Calculated properties

HfZrOs2 (space group Fm-3m) was studied in DFT-PBEsol, where its electrical resistivity of a square nanowire 8 nm wide at room temperature (with SOC) equals 29.6 μΩ-cm.
Within DFT-r2SCAN, tetragonal V$_{2}$O$_{5}$P is found to have an atomic volume of 11.2 A^3/atom.
Within DFT-HSE06, Nb$_{2}$GaScO$_{8}$ (space group P2) is found to have a theoretical band gap of 4.60 eV.
BiNi2ScO6 (space group R3) was studied in r²SCAN+U, where its max. atomic moment equals 1.68 Bohr magnetons, its net magnetization equals 0.00 T and its energy gain of the FM state over the most stable alternative spin configuration equals -27 meV per magnetic atom.
MgVO3 (space group Cmcm) was studied in r²SCAN+U, where its shear modulus μ equals 37 GPa and its modulus of elasticity equals 100 GPa.
Within DFT-r2SCAN, GeRe$_{2}$O$_{6}$ (space group P$\bar{3}$1m) is found to have a Debye velocity v$_{D}$ of 4.53 km/s, a highest acoustic velocity v$_{max}$ over all propagation directions of 7.73 km/s, a minimum acoustic velocity v$_{min}$ over all propagation directions of 3.62 km/s, an acoustic impedance Z (polycrystal) of 72.9 MRayl and a minimum lattice thermal conductivity at room temperature (Cahill model) of 1.44 W m-1 K-1.
Within r²SCAN+U, 2H delafossite copper aluminum oxide (temperature: 300) is found to have a lattice thermal conductivity along the c axis at room temperature (BTE, r2SCAN+U) of 77.17 W m-1 K-1. As measured, CuAlO2 (delafossite, R-3m) has a thermal conductivity of 3.5 W/(m K) (298 K).
Within phonons at Γ and the response to a field (r²SCAN), Zn$_{2}$CaAs$_{2}$ (space group P$\bar{3}$m1) (temperature: 600, bands: hse06, carriers: electrons, doping: 19) is found to have an ε$_{static}$ as supplied to AMSET of 18.9 and an effective polar optical phonon energy of 30 meV.
GaIn (space group P4/mmm) was studied in DFT-PBEsol, where its heat of formation equals 0.04 eV/atom.
BaLi$_{2}$SiTe$_{4}$ (space group I$\bar{4}$2m) (temperature: 300, bands: hse06, doping: 19) was studied in Boltzmann transport with scattering in proportion to the density of states (r²SCAN's bands fitted to HSE06's, with spin-orbit coupling), where its Seebeck coefficient at room temperature and an electron concentration of 10¹⁹ cm⁻³ (scattering rate proportional to the DOS) equals -129 μV K⁻¹ and its thermoelectric power for 10¹⁹ holes/cm³ at room temperature in the DOS scattering model equals 175 μV K⁻¹.
Zr$_{3}$B$_{2}$N$_{2}$(20$\bar{2}$3) (space group P$\bar{6}$m2) was studied in DFT-r2SCAN, where its γ$_{surf}$ equals 2.45 J/m^2.
Within r²SCAN+U, NbCuBa$_{2}$O$_{6}$ (space group Fm$\bar{3}$m) is found to have a total magnetic moment per atom of 0.00 μB per atom.